gaseous TiFCl, name: chlorofluorotitanium by B2GP-PLYP-D3(BJ)//ωB97X-D3(BJ) (remark: not checked against measurements; spin-contaminated) -> vertical electron affinity 0.92 eV
wurtzite Al0.67Sc0.33N(0001) film sandwiched between N-terminated ZrN(111) electrodes under short-circuit conditions, tFE = 8 cation layers, ordered alloy (minority-cation zigzag chains), B1-ZrN strained to match the FE, single domain, abrupt electrode/FE interfaces by r2SCAN+rVV10 (remark: not checked against measurements; an electrode reconstructed) -> out-of-plane zero-field polarization of the structure in the film's middle (counted from the layered hexagonal structure) 101.6 μC/cm², electric displacement field in the film's middle 99.3 μC/cm², out-of-plane strain in the film's middle (relative to the bulk at the same in-plane lattice) -0.5 %
polar orthorhombic (Pca21) HfO2 with Cr on 12.5% of the cation sites and compensating vacancies on 3.12% of the O sites, stress-free, one quasi-random Hf28Cr4O62 cell by DFT-LDA (remark: not checked against measurements) -> lattice constant a 5.151 Å, lattice constant b 4.947 Å, lattice constant c 4.993 Å
aqueous cleavage of the Ge-F bond of [GeF5-F]²⁻ by acid hydrolysis with H3O⁺, microsolvated by 3 additional H2O, c(etchant) = 1 mol/L, dissociative path by LC-ωPBE-D3(BJ)/SMD//B3LYP-D4 (remark: this method missed its lab check) -> Gibbs energy barrier at 25 °C (largest rise from the reactants or any minimum reached first) 71.0 kJ/mol, log10 of the Eyring rate per bond in s⁻¹ (25 °C, 1 mol/L of etchant) 0.3
reaction Ir(EtCp)(cod)* → Ir(EtCp)* + cod* on Si-terminated IrSi(011) (axes b < a < c), cod: 1,5-cyclooctadiene by harmonic transition-state theory on r2SCAN+rVV10//rev-vdW-DF2 (remark: the same calculation in rev-vdW-DF2 missed its lab check on barriers; the path may rise further; the barrier may be far too high, as the path may not begin at the reactant's lowest pose; only an estimate, as no saddle converged) -> log10 of the forward rate constant in s⁻¹ (200 °C) 5.6, log10 of the forward rate constant in s⁻¹ (300 °C) 6.7, log10 of the forward rate constant in s⁻¹ (400 °C) 7.5, log10 of the backward rate constant in s⁻¹ (300 °C, per site at unit coverages) -16.4, log10 of the reaction probability per collision from the gas (300 °C) 0.0
TiCl4 adsorbed on Ge(111)-(1×1)-H with monolayer H termination of the top Ge atoms, molecularly adsorbed at 0.80 per nm² by HSE06-D3//r2SCAN+rVV10 (remark: not checked against measurements; the gap nearly closes, so it's sensitive to the cell and method) -> adsorption energy (negative if bound) -0.51 eV
monoclinic HfO2 (space group #14), interstitial Ta, charge +2, spin 1/2, about C1 symmetry, nucleus: Ta with 7 O at 2.07 to 2.39 Å and 2 Hf at 2.54 to 2.76 Å, part of the defect and with the most spin by hybrid DFT (HSE06) (remark: transition-metal guests' couplings missed their lab check; much of the isotropic part may be the PAW potential's error; the PAW potential made test molecules' isotropic parts too large; the orbital term is left out, and may be large; the isotropic part lacks core polarization; in a test radical the isotropic part was over 25% off the all-electron value) -> isotropic ¹⁸¹Ta hyperfine coupling a 203 MHz
gas-phase dissociation GaMeI2 → GaI2 + CH3 by ωB97M-V//ωB97X-D3(BJ) (remark: not checked against measurements) -> bond dissociation energy at 0 K 2.98 eV
reaction MoH(Cp)* → MoH* + (Cp)* on Si-terminated tetragonal MoSi2(112) by rev-vdW-DF2 (remark: this method puts whole depositions too far uphill; the surface itself rearranges) -> reaction energy (each species adsorbed separately) 1.59 eV
free pair of neutral iodine and mercury atoms, lowest-energy state found, with respect to the isolated atoms by scalar-relativistic MP2 (remark: not checked against measurements) -> interaction energy (1 Å apart) 366.8 eV, interaction energy (1.1 Å apart) 234.5 eV, interaction energy (1.2 Å apart) 151.2 eV, interaction energy (1.3 Å apart) 98.38 eV, interaction energy (1.4 Å apart) 64.56 eV, interaction energy (1.5 Å apart) 42.55 eV
the aqueous cleavage of the Si-N bond of Si(NH2)2F-NHSiH3 (a cluster model of silicon nitride) by HF2⁻, no further explicit waters, etchant at 1 mol/L, associative path by r2SCAN-D4/SMD//B3LYP-D4 (remark: this method missed its lab check; with so few waters the separated reactants lie too high, so the etchant seems too reactive) -> Gibbs energy of the reactant complex relative to the separated reactants (25 °C) 8.9 kJ/mol, Gibbs energy of the first transition state relative to the separated reactants (Si-F forms, 25 °C) 28.2 kJ/mol, Gibbs energy of the first intermediate relative to the separated reactants (adduct, 25 °C) 0.9 kJ/mol, Gibbs energy of the second transition state relative to the separated reactants (H transfer, 25 °C) 35.9 kJ/mol, Gibbs energy of the second intermediate relative to the separated reactants (adduct, 25 °C) 11.0 kJ/mol, Gibbs energy of the third transition state relative to the separated reactants (Si-N breaks, 25 °C) 26.2 kJ/mol
clean Cu(111) surface, reaction toluidine → C7H8N* + H* (by C-H scission; toluidine = p-toluidine), in-plane cell area 0.88 nm² by optB88-vdW//r2SCAN+rVV10 (remark: not checked against measurements) -> reaction energy (from the separated reactants to the adsorbed products) -0.07 eV